Simulation summary

Calculations on the (110) surface of Ag3PTe4 in Pmn21 (11.3 Å film) with PBEsol yield a surface formation energy of 0.10 J m-2.
Calculations on the (110) surface plane of Al₂Cu₄Sr₃ in C2/m (film 16.0 angstroms in thickness) with optB88-vdW (remark: doubtful: it includes the strain energy of another functional's geometry) yield a surface formation energy of 1.12 J m-2.
With HSE06, we obtain for the (010) surface of PdAuBi4 in P21/c (3.4 Å film) (remark: doubtful: it includes the strain energy of another functional's geometry) a surface formation energy of 0.45 J m-2.
Calculations on the (110) surface of Nb8In in I4/mmm (6.9 Å film) with r²SCAN+rVV10 yield a surface formation energy of 2.87 J m-2.
With HSE06, we obtain for the (010) surface plane of Cd₂BeMgTe₄ in Cm (film 4.4 angstroms in thickness) a surface formation energy of 0.20 J m-2.
Calculations on the (010) surface plane of HfSc₂Ca₃As₆ in C2/m (film 5.9 angstroms in thickness) with PBEsol yield a surface formation energy of 1.06 J m-2.
With HSE12s, we obtain for the (110) surface of La9Ga4 in I4/m (8.6 Å film) (remark: doubtful: it includes the strain energy of another functional's geometry) a surface formation energy of 0.99 J m-2.
Calculations on the (110) surface plane of Ag₂PtBa₄ in C2/m (film 9.0 angstroms in thickness) with PBEsol yield a surface formation energy of 0.58 J m-2.